Calculated properties

bare Ti(0001) surface, surface Ti atom (bonded to H and 9 Ti, and to O of the adsorbate; 0.1 Å above the adsorbate-free surface's top heavy atom) beside the adsorbed product of the step H2O → OH* + H* (H2O dissociates at a bond to H), adsorbed at a surface density of 0.84 × 10¹⁴ per cm²; r2SCAN+rVV10 (remark: the product may have lower forms); d(Ti–H): 1.98 Å; min. Ti-Ti bond distance: 2.80 Å; max. Ti-Ti bond distance: 2.98 Å; distance from surface Ti to the bonded O atom of the adsorbate: 2.10 Å
bare TiN (100) substrate, surface Ti atom (bonded to H and 5 N; 0.1 Å above the adsorbate-free surface's top heavy atom) beside the adsorbed product of the step MeOH → OMe* + H* (MeOH dissociates at a bond to H), adsorbed at a surface density of 0.86 × 10¹⁴ per cm²; r2SCAN+rVV10 (remark: the program warned about the relaxation's electronic state; the product may have lower forms); d(Ti–H): 1.76 Å; Ti-N bond length (min): 2.11 Å; length of the longest titanium–nitrogen bond: 2.23 Å